DFT results

| Crystal | Symmetry | Case | Functional | Remark | Result | experiment |
|---|---|---|---|---|---|---|
| HfPtAu2 | P4/mmm, No. 123 | - | r2SCAN | - | average DOS within approximately ±0.2 eV of the Fermi level 0.878 states/eV per atom; average Fermi velocity 3.405 10⁵ m/s | - |
| Zn4TaPN6 | Cm | on the lattice of Zn4AsPN6 | DD-r2SCANH | - | calculated direct band gap 4.412 eV | - |
| LuAgSSe | R-3m | - | PET-OMAD-S (machine-learned potential) | - | ΔEf -1.08 eV per atom | - |
| MgMoSe4 | C2/c | -3% biaxial strain in the (010) plane | rVV10 | without LO-TO splitting | highest Γ-point phonon frequency 304 cm⁻¹ | - |
| Li2Ga | Cmcm, No. 63 | -2% axial strain in the [010] direction | HSE06 | - | calculated E_gap 0.00 eV | - |
| Ta4Mo | R-3m, No. 166 | +2.25% strain along the [11-20] axis, no transverse cell relaxation | HSE06 | - | calculated E_gap 0.00 eV | - |
| CaAgCuSi2 | F222, No. 22 | - | HISS+SOC | - | calculated E_gap 0.00 eV | - |
| hexagonal GeSb4Te7 | P-3m1 | +0.8% uniaxial strain along [1-100] | r2SCAN+rVV10 | - | mean strain normal to the load axis -0.258 % | - |
| ZrW2S6 | C2/m | - | r2SCAN+D3(BJ) | - | atomic volume 19.7 Å3/atom | - |
| Cs2SiGeH6 | Pm, No. 6 | - | r2SCAN | - | atomic volume 21.6 Å3/atom | - |
| Si3CSn2 | Imm2, No. 44 | - | PET-OMAD-S (machine-learned potential) | - | lowest zone-center optical phonon frequency (negative if imaginary) 53.90 cm⁻¹ | - |
| MnO | Cmc21, No. 36 | -2% (001) biaxial strain | HSE06 | - | a-axis lattice constant 3.339 Å; cell length b 5.612 Å; unit-cell parameter c 5.526 Å; theoretical density 4.551 g cm⁻³; mean distance to the closest neighbouring atom 2.033 Å; shortest Mn–neighbor distance in the first coordination shell 2.033 Å | unstrained MnO (manganosite, Fm-3m): density = 5.36 g/cm³ (specific gravity of mineral) |
| La2Mn2O3Te2 | I4/mmm, No. 139 | -0.8% (100) biaxial strain | r2SCAN | doubtful: the result may have an error that comes from the set-up or the analysis | maximum site-projected spin moment 4.117 Bohr magnetons | - |
| zinc-blende ZnS | F-43m | +1% uniaxial strain along [001] | PBEsol+U+D3(BJ)-ATM | - | E_strain 0.342 meV atom⁻¹; axial stress under uniaxial loading (tensile positive) 0.582 GPa | - |
| Ca2Pd | I4/mcm, No. 140 | - | PBEsol | - | elastic tensor component C33 63.44 GPa; elastic tensor component C44 14.85 GPa; direction-averaged Drude plasma frequency 3.481 eV; ab-plane unscreened plasma frequency 3.128 eV; Drude ħω_p (c-axis component) 4.096 eV; ρ0λ averaged over transport directions 20.86 10⁻¹⁶ Ω m² | - |
| Cs2RbKCl2F2 | P2/m | - | PBEsol | doubtful | harmonic average of the effective mass of holes over crystal directions 4.222 m₀ | - |
| CoGaF6 | R-3, No. 148 | - | CHGNet 0.3.0 (machine-learned potential) | - | bulk elastic modulus 33 GPa | - |
| TaTiB4 | Pmma, No. 51 | 2/2 superlattice | rSCAN | - | average DOS within approximately ±0.4 eV of the Fermi level 0.232 states/eV per atom | - |
| Cu2SiSe3 | Cmc21, No. 36 | - | r2SCAN+D4 | - | average electron effective mass 0.14 m₀ | - |
| Cu2SnSiO6 | Pmm2, No. 25 | - | r2SCAN | not the ground state; doubtful: it relaxed to a cell whose proportions differ from the given one's by over 8% | atomic volume 12.1 Å3/atom | - |
| WZrGe2 | P-6m2, No. 187 | - | r2SCAN+SOC | - | atomic volume 17.5 Å3/atom | - |
| Ca2AgGa | Fm-3m, No. 225 | - | LDA | - | ΔEf -0.42 eV per atom | - |
| GaGeSb | R-3m, No. 166 | - | SG4 | - | average DOS within approximately ±0.2 eV of the Fermi level 0.121 states/eV per atom | - |
| Mg2Hf3Cu | P4/mmm | - | r2SCAN+SOC | doubtful: it includes the strain energy of another functional's geometry | ΔEf 0.12 eV per atom | - |